Computed values

D022 niobium trialuminide was studied in DFT-HSE06 (remark: doubtful: it includes the strain energy of another functional's geometry), where its E − E(Pm-3m) equals -201.4 meV/atom.

Within WC, cubic KTO (started as P4mm) is found to have an E − E(Pm-3m) of 0.00 meV/atom, a ν_H of 0.238, a speed of sound (longitudinal, polycrystalline) of 7.304 km s⁻¹, a transverse sound velocity v_t of the polycrystalline aggregate of 4.281 km s⁻¹ and a Debye temperature derived from elastic moduli of 605.4 K. As measured, it has a Poisson's ratio of 0.27 and a Debye temperature of 594 K (cubic perovskite, from elastic constants, low-temperature limit).

cubic perovskite cesium magnesium fluoride (started as P4/mbm) was studied in DFT (LDA), where its E − E(Pm-3m) equals 0.01 meV/atom.

Within DFT-PBEsol, lanthanum antimonide (LaSb) (space group F-43m) is found to have an E − E(Pm-3m) of 410.7 meV/atom.

Within WC, strontium hafnate (SrHfO₃) (space group P4mm) (remark: doubtful: it includes the strain energy of another functional's geometry) is found to have an E − E(Pm-3m) of 0.59 meV/atom.

orthorhombic cesium lead tribromide was studied in PET-OMat-S (machine-learned potential), where its E − E(Pm-3m) equals -19.78 meV/atom.

Within rev-vdW-DF2, Ir3 Ta1 (space group R-3m) (remark: doubtful: it includes the strain energy of another functional's geometry) is found to have an E − E(Pm-3m) of 0.74 meV/atom.

Mg1 O1 Sc3 (space group Cmmm) was studied in vdW-DF3-opt2 (remark: doubtful: it includes the strain energy of another functional's geometry), where its E − E(Pm-3m) equals 18.03 meV/atom.